Simulation summary

| Formula | Symmetry | Theory | Enthalpy of formation [eV per atom] |
|---|---|---|---|
| triclinic Ba$_{2}$SrTi$_{3}$O$_{9}$ | P-1 | HSE06 | -3.19 |
| Sc3Sn | P63/mmc | r2SCAN | -0.51 |
| triclinic Ba$_{3}$(O$_{2}$)$_{4}$ | P-1 | r2SCAN | -1.67 |
| cubic boron antimonide | - | HSE06 | 0.30 |
| rhombohedral GaCrO$_{3}$ | R-3 | HSE06 | -2.14 |
| tetragonal Zn$_{3}$As$_{2}$S$_{2}$ | I4$_{1}$/amd | r2SCAN+rVV10 | -0.58 |
| trigonal In$_{2}$N$_{2}$HCl | P-3m1 | HSE06+D3 | -0.38 |
| tetragonal NaWO$_{3}$ | P4/mbm | r2SCAN | -2.29 |
| cubic HfNi$_{4}$Ga | F-43m | r2SCAN | -0.42 |
| orthorhombic Pd$_{2}$PtAs | Pnma | r2SCAN | -0.26 |
| tetragonal KPt$_{2}$Hg$_{4}$ | P4/mmm | r2SCAN | -0.05 |
| trigonal KTa$_{12}$N$_{16}$ | P-3m1 | r2SCAN | -0.93 |